Calculated properties

## SrRuO3 (I4/mcm), +1% biaxial strain in the (001) plane
GGA-PBE results
strain normal to the (001) plane: -0.783 %

## thallium tantalum selenide (I-43m)
GGA-PBE results
lowest optical phonon at the zone centre (negative if imaginary): 25.82 cm⁻¹
mean electronic relative permittivity: 7.302
long-wavelength refractive index (mean over directions): 2.702
birefringence (extraordinary less ordinary index): 0.000

## Gd2SSe2 (P-6m2)
GGA-PBE results
net magnetic moment: 2.80 μB/atom

## intermetallic TiTa (Cmmm), uniaxial strain ε = +3% along [100]
GGA-PBE results
density of states within about 0.2 eV of the Fermi level: 1.783 states/eV per atom
mean Fermi velocity: 3.553 10⁵ m/s

## ZrSi6C4Ge3 (R3m)
AM05 results
formation energy: 0.09 eV/atom

## Li2GaBC2 (P-6m2)
GGA-PBEsol results
remark: doubtful
formation energy: 0.27 eV/atom

## Hf2ZrCN2 (C2), C2 order
PET-OMat-S (machine-learned potential) results
bulk modulus: 239 GPa

## tantalum palladium selenide (Ta2PdSe6), 2D sheet, -0.8% in-plane uniaxial strain perpendicular to the shortest lattice vector
MACE-MPA-0 (machine-learned potential) results
energy relative to the unstrained cell: 0.582 meV/atom
uniaxial stress, positive in tension: -0.653 N/m

## rock-salt LiBr (Fm-3m)
optB88-vdW results
calculated smallest direct gap: 5.007 eV
experiment: band gap 7.6 eV (NaCl structure)

## ZrSiO4 (C2)
revPBE results
remark: doubtful: it includes the strain energy of another functional's geometry
formation energy: -2.88 eV/atom
experiment: ZrSiO4 (phase not stated): formation enthalpy -2033.4 kJ/mol (298 K)

## ordered Mg0.5Cd0.25Zn0.25O (P3m1), P3m1-type order, 10% pairs of dissimilar atoms
GGA-PBEsol results
remark: doubtful: it includes the strain energy of another functional's geometry
energy relative to the P3m1 order with 20% unlike pairs: 4.630 meV/atom

## hafnium niobium titanium oxide (HfNbTi2O8) (Cmm2)
GGA-PBE results
net magnetic moment: 0.07 μB/atom